First-principles data

According to HSE12, Ge1 Ir2 Si1 Ti2 in Pmn21 has an electronic density of states near the Fermi level (within about 0.4 eV) of 0.455 states/eV per atom and a mixing enthalpy with respect to Pnma TiIrSi and Pnma TiIrGe of 2.845 meV/atom.
According to PBEsol, Ti substituting for Sc (site 1 of 3) in Sc3Zr in C2/m (1 in 24) has an energy of substitution of 0.19 eV.
According to HISS, Bi substituting for S in a sheet of GdSI (1 in 12) (remark: doubtful) has an IP of 6.40 eV.
At the PBEsol level, Al4 Ir1 Ni1 Rh2 in R-3m (remark: without LO-TO splitting) shows an ω_max(Γ) of 349 cm^-1.
At the r²SCAN+rVV10 level, a neutral missing Ge atom (site 1 of 2) in Ge2 Sn1 Te3 in P3m1 (24 atoms/cell) shows a mean outward NN displacement Δr around the defect of 0.025 Å and a maximum displacement of a host atom from its unrelaxed position of 0.440 Å.
According to r2SCAN, Ag1 Pd1 in P-6m2 has a lattice parameter along the a axis of 2.819 Å and a unit cell dimension c of 4.645 Å.
According to N12, Si1 Sn1 Zr3 in Cmmm has a calculated bandgap energy of 0.00 eV.
At the PBEsol level, NaLiAl2Se4 in I-4 shows a transverse wave speed cT in a polycrystalline solid of 1.852 km s⁻¹ and a ΘD (elastic) of 212.9 K.
According to r²SCAN+rVV10, Ni substituting for Cu in Ba2CuO2F in R-3m (1 in 7) has a net spin magnetization integrated over the cell of 1 Bohr magnetons and a largest on-site spin moment of 0.826 Bohr magnetons.
According to r2SCAN, Cs3 K3 S2 Se3 Te1 in R3 has a formation enthalpy of -1.10 eV atom⁻¹.
According to PET-OMat-S (machine-learned potential), a Ge-on-Cu substitution in Al1 Cu1 Pt2 in P4/mmm (substituted fraction x = 1/8) has an energy of substitution of 0.30 eV.
According to LDA, a neutral missing Zn atom in Cs1 Cu1 Se2 Zn1 in Cmme (30 atoms per supercell, pure elements as reference) (remark: doubtful: it includes the strain energy of another functional's geometry) has an energy of formation of 1.88 eV.
According to BEEF-vdW, La2 Pd5 Pt1 in Pbam has an electronic density of states near the Fermi level (within about 0.4 eV) of 0.298 states/eV per atom.
At the PBEsol+DMFT level, a (001)-oriented surface of Al2 Co1 Hf1 in Cmcm (6.6 Å thick) shows a maximum dynamically screened moment of a d shell in the paramagnetic state of 0.132 Bohr magnetons, a largest instantaneous d-shell moment m_inst of 1.413 Bohr magnetons and an effective mass enhancement of 1.117.
According to mBJ, Hg1 Se2 Tl2 in Pbam has a calculated bandgap energy of 1.24 eV.
At the LDA level, Zn13Al2 in R-3m shows an electronic density of states near the Fermi level (within about 0.4 eV) of 0.298 states/eV per atom.